Simulation summary

Crystal	Theory	Remark	Result
lone iron atom on a free-standing one-layer 1T-HfSe<sub>2</sub> membrane with one missing Se atom in the top face	rev-vdW-DF2 on r2SCAN+rVV10 geometries	not checked against measurements; assumes that the spin changes freely	barrier to pass through the sheet from where it lands (from above) 0.59 eV; barrier to pass through the sheet from where it lands (from below) 1.17 eV
single Hf atom on freestanding pristine monolayer 1H-NbS<sub>2</sub>	RPBE on rev-vdW-DF2 geometries	not checked against measurements	barrier to pass through the sheet from where it lands 3.04 eV
isolated Ag atom on defective free-standing ML InSe (one V_Se, upper face)	r2SCAN+rVV10	not checked against measurements	barrier to pass through the sheet from where it lands (from above) 1.33 eV; barrier to pass through the sheet from where it lands (from below) 0.64 eV
W single atom on defective free-standing 1H-MoSe<sub>2</sub> monolayer with a seven-atom vacancy (1 Mo + its 6 Se neighbours)	rev-vdW-DF2 on r2SCAN+rVV10 geometries	not checked against measurements; the empty opening is metastable; leaving the opening costs more	barrier to pass through the sheet from where it lands 1.04 eV; barrier to pass through the sheet from its deepest site 0.95 eV
lone lead adatom on suspended monolayer 1H-WSe<sub>2</sub> with a tungsten monovacancy	r2SCAN+rVV10	not checked against measurements; a trap on the path costs more to leave; from below, a trap on the path costs more to leave; assumes that the spin changes freely; leaving the opening costs more	barrier to pass through the sheet from where it lands (from above) 1.31 eV; barrier to pass through the sheet from where it lands (from below) 1.31 eV
one platinum atom on an unsupported 1H-MoTe<sub>2</sub> monolayer with a pair of tellurium vacancies stacked directly above one another in the two faces	RPBE on r2SCAN+rVV10 geometries	not checked against measurements; a trap on the path costs more to leave; leaving the opening costs more	barrier to pass through the sheet from where it lands 0.62 eV
single Sr atom on a freestanding h-BN monolayer with a tetravacancy made by removing one nitrogen atom and its three nearest neighbours	HSE06+rVV10 on r2SCAN+rVV10 geometries	not checked against measurements; leaving the opening costs more	barrier to pass through the sheet from where it lands 0.00 eV; barrier to pass through the sheet from its deepest site 0.11 eV
Mo single atom + V_Se(top) in free-standing 1H-MoSe<sub>2</sub> monolayer	rev-vdW-DF2 on r2SCAN+rVV10 geometries	not checked against measurements; the top is a crossing of two electronic states; from below, a trap on the path costs more to leave; assumes that the spin changes freely; this method shows no barrier at that structure	barrier to pass through the sheet from where it lands (from below) -0.02 eV
one Au atom on free-standing pristine monolayer 1H-MoS<sub>2</sub>, at 4% biaxial tension	HSE06+rVV10 on r2SCAN+rVV10 geometries	not checked against measurements	barrier to pass through the sheet from where it lands 2.31 eV
lone Ir atom on a substrate-free h-BN monolayer having a divacancy	HSE06+rVV10 on r2SCAN+rVV10 geometries	not checked against measurements; leaving the opening costs more	barrier to pass through the sheet from where it lands 0.58 eV
Ca adatom on porous free-standing graphene lacking one six-atom ring, with 6 in-plane O atoms taking the place of the rim atoms	r2SCAN+rVV10	not checked against measurements; the atom falls into the opening, which then holds it; leaving the opening costs more	barrier to pass through the sheet from where it lands 0.00 eV
single Rh atom on freestanding pristine monolayer 1H-TaS<sub>2</sub>	r2SCAN+rVV10 on rev-vdW-DF2 geometries	not checked against measurements; a trap on the path costs more to leave; noisy, as this method makes the sheet falsely magnetic	barrier to pass through the sheet from where it lands 2.44 eV
one Pd atom on free-standing graphene with a Stone-Wales defect	HSE06+rVV10 on r2SCAN+rVV10 geometries	not checked against measurements; the highest hop lies on one face, not in the crossing; assumes that the spin changes freely	barrier to pass through the sheet from where it lands 5.17 eV
one iridium atom on an unsupported, defect-free monolayer of 1T-HfS<sub>2</sub>	RPBE on r2SCAN+rVV10 geometries	not checked against measurements; may not be converged	barrier to pass through the sheet from where it lands 1.96 eV
Ir adatom on a free-standing 1H-MoS<sub>2</sub> monolayer with two neighbouring V_S2 column vacancies, top and bottom S missing in each	RPBE on r2SCAN+rVV10 geometries	not checked against measurements; a trap on the path costs more to leave; assumes that the spin changes freely; leaving the opening costs more	barrier to pass through the sheet from where it lands 0.80 eV
one Pd atom on free-standing pristine monolayer 1H-WSe2	RPBE on r2SCAN+rVV10 geometries	not checked against measurements	barrier to pass through the sheet from where it lands 4.12 eV